First-principles data

We ran PET-OMAD-S (machine-learned potential) on tetragonal In2Al2NSb3 (space group P-4m2) and found that its bulk modulus is 60 GPa. We ran GGA-PBEsol on tetragonal TiIr2Au (space group P4/mmm) and found that its bulk modulus is 276 GPa. When MgTi2Mo (space group P4/mmm) is calculated with HSE, the bulk modulus is 100 GPa. When tetragonal NaCa2PO (space group P4/mmm) is calculated with SOGGA, the bulk modulus is 66 GPa. When rhombohedral AuGaS2 (space group R-3m) is calculated with PET-OMAD-S (machine-learned potential), the bulk modulus is 76 GPa. We ran PET-MAD-S 1.6 (machine-learned potential) on hexagonal ZrTaAlC (space group P-6m2) and found that its bulk modulus is 137 GPa. We ran HSE on rhombohedral Ti2AgAl3 (space group R-3m) and found that its bulk modulus is 119 GPa. When triclinic Ca4SnN4 (space group P-1) is calculated with GGA-PBEsol, the bulk modulus is 90 GPa. We ran HSE on Zr3AlC (space group Pm-3m) and found that its bulk modulus is 147 GPa. We ran PET-OMat-S+D3(BJ) (machine-learned potential) on triclinic AlGa3Se8 (space group P1) and found that its bulk modulus is 23 GPa. When orthorhombic WRh3Al4 (space group Pmmm) is calculated with HSE, the bulk modulus is 211 GPa. When tetragonal platinous oxide (PtO) (space group P4_2/mmc) is calculated with PET-OMAD-S (machine-learned potential), the bulk modulus is 201 GPa. We ran PET-OMat-S (machine-learned potential) on rhombohedral Mg2Zn3SSe4 (space group R3m) and found that its bulk modulus is 53 GPa. When monoclinic Sr2SbSnAs (space group P2_1/m) is calculated with PET-MAD-S 1.6 (machine-learned potential), the bulk modulus is 33 GPa. When tetragonal SrCa3Zn2 (space group P4mm) is calculated with PET-OMat-S (machine-learned potential), the bulk modulus is 22 GPa. When WSi3O8 (space group Immm) is calculated with GGA-PBEsol, the bulk modulus is 283 GPa. We ran HISS on tetragonal Al5P4Sb (space group I-4) and found that its bulk modulus is 87 GPa. When Ba2ZrSnO6 (space group P4/mmm) is calculated with GGA-PBEsol, the bulk modulus is 158 GPa. When cubic MgZr3C (space group Pm-3m) is calculated with DFT-LDA, the bulk modulus is 133 GPa. We ran PET-MAD-S 1.6 (machine-learned potential) on tetragonal BaZnGa3 (space group I-4m2) and found that its bulk modulus is 49 GPa. We ran PET-OMat-S (machine-learned potential) on orthorhombic Sr2Zn4AlGaGe2 (space group Amm2) and found that its bulk modulus is 51 GPa. When orthorhombic SnGeSeTe (space group Pmc2_1) is calculated with r²SCAN+rVV10, the bulk modulus is 26 GPa. We ran PET-MAD-S 1.6 (machine-learned potential) on monoclinic TiVTa2C4 (space group P2/m) and found that its bulk modulus is 236 GPa. We ran SevenNet-0 (machine-learned potential) on cubic Cs3SeO4F (space group P-43m) and found that its bulk modulus is 20 GPa.